We ran vdW-DF-cx on a substitutional C impurity at the N site (C<sub>N</sub>) (site 1 of 4) in In<sub>7</sub>N<sub>8</sub>Sc (space group C2/m) (1 in 16) (remark: doubtful: it includes the strain energy of another functional's geometry) and found that its substitution energy is 3.68 eV.
When the Ni<sub>3</sub>Se<sub>4</sub>Te<sub>2</sub> (110) surface (space group C2/m) (14.4 Å film) is calculated with r2SCAN+rVV10 (remark: doubtful: it includes the strain energy of another functional's geometry), the surface energy γ is 0.96 J/m^2.
We ran PBEsol+U on the Cl<sub>2</sub>CuLi<sub>4</sub>N (100) surface (space group Immm) (9.0 Å film) and found that its IP is 3.24 eV.
When a substitutional Fe impurity at the Al site (Fe<sub>Al</sub>) (site 1 of 3) in Al<sub>5</sub>NiPd<sub>4</sub> (space group P4/mmm) (1 in 20) is calculated with r2SCAN+rVV10 (remark: doubtful: it includes the strain energy of another functional's geometry), the substitution energy is 1.64 eV.
We ran vdW-DF2 on a substitutional Au impurity at the Si site (Au<sub>Si</sub>) in Hf<sub>3</sub>Si<sub>2</sub> (space group P4/mbm) (1 in 12) and found that its N(E) within ~0.4 eV of E<sub>F</sub> is 0.745 states/eV per atom.
We ran PBEsol+U on Fe substituting for Be in BeTe (space group F-43m) (1 in 16) (remark: doubtful: the moment doesn't fit the electron count, so bands are partly filled on this k-mesh) and found that its calculated largest eigenvalue gap in the neighborhood of the Fermi level is 1.625 eV and its calculated HOMO-LUMO energy gap ΔE<sub>HL</sub> is 0.000 eV. Experimentally, undoped BeTe (F-43m) has a band gap of 2.8 eV.
When a substitutional Hf impurity at the Sc site (Hf<sub>Sc</sub>) in In<sub>4</sub>Pd<sub>2</sub>Sc<sub>3</sub> (space group P3) (1 in 9) is calculated with PET-OMat-S (machine-learned potential), the substitution energy is 0.80 eV.
When the (10-10) surface of MgY4Zn2Al (space group R-3m) (4.4 Å film) is calculated with r2SCAN, the ⟨d<sub>NN</sub>⟩ is 2.964 angstrom, the slab thickness between the outermost nuclei is 3.723 angstrom and the minimum atomic pair distance r<sub>min</sub> is 2.789 angstrom.